Simulation summary

gas-phase reaction Al(CH3)3 + HBr → Al(CH3)2Br + CH4
functional: r2SCAN-D4//ωB97X-D3(BJ)
298 K reaction enthalpy: -176.7 kJ/mol

gas-phase formation of Ta(C2H5)(CH3O)4 and Zn(C2H5)(CH3O) from Ta(CH3O)5 and Zn(C2H5)2 via ligand exchange
functional: PBE0-D3(BJ)//ωB97X-D3(BJ)
remark: not checked against measurements
298 K reaction enthalpy: 74.0 kJ/mol

gas-phase reaction HfCpCl3 + Si(OH)(OSiH3)3 → Hf(OH)Cl3 + Si(OSiH3)3(cyclo[CHCHCHCHCH]), second reactant: a molecular model of a lone silanol; surface modeled: silica
functional: ωB97M-V//ωB97X-D3(BJ)
remark: not checked against measurements
298 K reaction enthalpy: 110.6 kJ/mol
ΔG_rxn (100 °C, 1 bar): 115.6 kJ/mol
ΔG_rxn (200 °C, 1 bar): 116.2 kJ/mol
ΔG_rxn (300 °C, 1 bar): 116.6 kJ/mol
ΔG_rxn (400 °C, 1 bar): 116.9 kJ/mol

gas-phase oxidative addition Ru(PhEt) + Cl2 → Ru(PhEt)Cl2, PhEt: ethylbenzene
functional: r2SCAN-D4//ωB97X-D3(BJ) (ωB97X-V for some structures)
remark: the same calculation in ωB97M-V missed its lab check on transition metals' reaction enthalpies
298 K reaction enthalpy: -541.3 kJ/mol

gas-phase protolysis Ni(CH2CHCH2)Cp + CH3SH → Ni(CH2CHCH2)(CH3S) + CpH
functional: PW6B95-D3(BJ)//ωB97X-D3(BJ)
remark: the same calculation in ωB97M-V missed its lab check on transition metals' reaction enthalpies
298 K reaction enthalpy: 80.1 kJ/mol

the gas-phase oxidative addition Rh(hfac)(CO) + Si2H6 → Rh(SiH3)2(hfac)(CO), hfac: hexafluoroacetylacetonate
functional: ωB97M-V//ωB97X-D3(BJ)
remark: this method missed its lab check on transition metals' reaction enthalpies; the bond is only partly broken in the product
298 K reaction enthalpy: -202.3 kJ/mol
ΔG_rxn (100 °C, 1 bar): -137.4 kJ/mol
ΔG_rxn (200 °C, 1 bar): -119.3 kJ/mol
ΔG_rxn (300 °C, 1 bar): -101.3 kJ/mol
ΔG_rxn (400 °C, 1 bar): -83.4 kJ/mol

gas-phase addition pathway from MoOCl3 + N2H4 to Mo(NH2NH)(OH)Cl3
functional: CCSD(T)//ωB97X-D3(BJ)
remark: not checked against measurements
298 K reaction enthalpy: -41.6 kJ/mol

gas-phase formation of RuH3F2 and SiH3F from RuH2F3 and SiH4 via ligand exchange
functional: ωB97M-V//ωB97X-D3(BJ)
remark: not checked against measurements; a species has a lower, rearranged form; a species is a high-lying doublet, not what would really form
298 K reaction enthalpy: -262.5 kJ/mol
ΔG_rxn (100 °C, 1 bar): -269.6 kJ/mol
ΔG_rxn (200 °C, 1 bar): -271.7 kJ/mol
ΔG_rxn (300 °C, 1 bar): -273.9 kJ/mol
ΔG_rxn (400 °C, 1 bar): -276.2 kJ/mol

gas-phase reaction TaH2F3 + H2 → TaH3F2 + HF
functional: PBE0-D3(BJ)//ωB97X-D3(BJ)
remark: the same calculation in ωB97M-V missed its lab check on transition metals' reaction enthalpies
298 K reaction enthalpy: 149.9 kJ/mol

the gas-phase ligand exchange SiH2I2 + TiCl4 → SiHClI2 + TiHCl3
functional: CCSD(T)//ωB97X-D3(BJ)
remark: not checked against measurements
298 K reaction enthalpy: 86.4 kJ/mol

gas-phase reaction PtClF(CO)2 + HF → PtF2(CO)2 + HCl
functional: PBE0-D3(BJ)//ωB97X-D3(BJ)
remark: the same calculation in ωB97M-V missed its lab check on transition metals' reaction enthalpies
298 K reaction enthalpy: 66.7 kJ/mol

gas-phase formation of RhBr(CO)2 and BBr2Cl from RhCl(CO)2 and BBr3 via ligand exchange
functional: PBE0-D3(BJ)//ωB97X-D3(BJ)
remark: not checked against measurements
298 K reaction enthalpy: -29.4 kJ/mol